Ca5Pt2Ge (I4/mcm) | r2SCAN meta-GGA | absorption of a small sphere in water (400 to 700 nm) 24 μm²/μm³ | absorption of a small sphere in water (700 to 1350 nm) 7.9 μm²/μm³
Cu2AuGa (Pmmn) | r2SCAN meta-GGA | absorption of a small sphere in water (400 to 700 nm) 22 μm²/μm³ | absorption of a small sphere in water (700 to 1350 nm) 2.4 μm²/μm³
Zr2Ti3S2 (C2/m) | r2SCAN meta-GGA | absorption of a small sphere in water (400 to 700 nm) 13 μm²/μm³ | absorption of a small sphere in water (700 to 1350 nm) 4.7 μm²/μm³
CaMg2Ga4 (C2/c) | r2SCAN meta-GGA | absorption of a small sphere in water (400 to 700 nm) 13 μm²/μm³ | absorption of a small sphere in water (700 to 1350 nm) 4.7 μm²/μm³
BaSn2Sb2 (R-3m) | r²SCAN+rVV10 | absorption of a small sphere in water (400 to 700 nm) 7.1 μm²/μm³ | absorption of a small sphere in water (700 to 1350 nm) 2.1 μm²/μm³
Ag3TeS (R-3) | r2SCAN meta-GGA | absorption of a small sphere in water (400 to 700 nm) 9.5 μm²/μm³ | absorption of a small sphere in water (700 to 1350 nm) 11 μm²/μm³
CaIrGa5 (P4/mmm) | r2SCAN meta-GGA | absorption of a small sphere in water (400 to 700 nm) 15 μm²/μm³ | absorption of a small sphere in water (700 to 1350 nm) 4.0 μm²/μm³
Hf6CoSn2 (P-62m) | r2SCAN meta-GGA | absorption of a small sphere in water (400 to 700 nm) 15 μm²/μm³ | absorption of a small sphere in water (700 to 1350 nm) 5.1 μm²/μm³
BaSr2Cd4 (Immm) | r2SCAN meta-GGA | absorption of a small sphere in water (400 to 700 nm) 48 μm²/μm³ | absorption of a small sphere in water (700 to 1350 nm) 6.1 μm²/μm³
cubic SiAs2 | r2SCAN meta-GGA | absorption of a small sphere in water (400 to 700 nm) 6.4 μm²/μm³ | absorption of a small sphere in water (700 to 1350 nm) 2.9 μm²/μm³
Y3TiPt12 (P4/mmm) | r2SCAN meta-GGA | absorption of a small sphere in water (400 to 700 nm) 8.1 μm²/μm³ | absorption of a small sphere in water (700 to 1350 nm) 3.3 μm²/μm³
SrRhP (P213) | r2SCAN meta-GGA | absorption of a small sphere in water (400 to 700 nm) 18 μm²/μm³ | absorption of a small sphere in water (700 to 1350 nm) 6.8 μm²/μm³
Ta3V8W (P3m1) | r2SCAN meta-GGA | absorption of a small sphere in water (400 to 700 nm) 9.1 μm²/μm³ | absorption of a small sphere in water (700 to 1350 nm) 2.9 μm²/μm³
La3Tl5 (Cmcm) | r2SCAN meta-GGA | absorption of a small sphere in water (400 to 700 nm) 17 μm²/μm³ | absorption of a small sphere in water (700 to 1350 nm) 4.8 μm²/μm³
Ag5Ge2O6 (P-31m) | r2SCAN meta-GGA | absorption of a small sphere in water (400 to 700 nm) 9.9 μm²/μm³ | absorption of a small sphere in water (700 to 1350 nm) 11 μm²/μm³
Mg4AgAu3 (R-3m) | r2SCAN meta-GGA | absorption of a small sphere in water (400 to 700 nm) 7.9 μm²/μm³ | absorption of a small sphere in water (700 to 1350 nm) 2.3 μm²/μm³
AuZn4 (I4/m) | r2SCAN meta-GGA | absorption of a small sphere in water (400 to 700 nm) 10 μm²/μm³ | absorption of a small sphere in water (700 to 1350 nm) 1.6 μm²/μm³
Ca6ZnGa (I4/mmm) | r2SCAN meta-GGA | absorption of a small sphere in water (400 to 700 nm) 53 μm²/μm³ | absorption of a small sphere in water (700 to 1350 nm) 4.9 μm²/μm³
YPdGa6 (P4/mmm) | r2SCAN meta-GGA | absorption of a small sphere in water (400 to 700 nm) 11 μm²/μm³ | absorption of a small sphere in water (700 to 1350 nm) 4.2 μm²/μm³
Ca2Pd6Sb3 (P-62m) | r2SCAN meta-GGA | absorption of a small sphere in water (400 to 700 nm) 20 μm²/μm³ | absorption of a small sphere in water (700 to 1350 nm) 5.5 μm²/μm³
ZrTa5Nb4 (P4/mmm) | r2SCAN meta-GGA | absorption of a small sphere in water (400 to 700 nm) 17 μm²/μm³ | absorption of a small sphere in water (700 to 1350 nm) 3.8 μm²/μm³
A15 Ti3Pt | r2SCAN meta-GGA | absorption of a small sphere in water (400 to 700 nm) 18 μm²/μm³ | absorption of a small sphere in water (700 to 1350 nm) 3.2 μm²/μm³
Hf5Ga (Cmmm) | r2SCAN meta-GGA | absorption of a small sphere in water (400 to 700 nm) 15 μm²/μm³ | absorption of a small sphere in water (700 to 1350 nm) 4.2 μm²/μm³
BaAg2InGa (Imm2) | r2SCAN meta-GGA | absorption of a small sphere in water (400 to 700 nm) 22 μm²/μm³ | absorption of a small sphere in water (700 to 1350 nm) 4.7 μm²/μm³